According to r2SCAN, Zn3InGe4O12 (R3) has a volume per atom of 11 A^3/atom.